Calculated properties

According to GGA-PBE, MoFeSn [P63/mmc] (-3% biaxial strain in the (0001) plane) has a density of states within about 0.2 eV of the Fermi level of 0.811 states/eV per atom and a largest spin moment on one atom of 1.991 μB.
According to HSE06@PBE, InBNAs [P6̄m2] has a calculated band gap of 1.2 eV.